Simulation summary

cyclo[CCCHCH(O)CHCH]* on Ir(100)
functional: rev-vdW-DF2
d(O_ads–Ir_surf), shortest: 2.01 angstrom
d(C_ads–Ir_surf), shortest: 2.02 angstrom
internal O-C bond length of the adsorbate: 1.43 angstrom
longest intra-adsorbate C-C bond length: 1.54 angstrom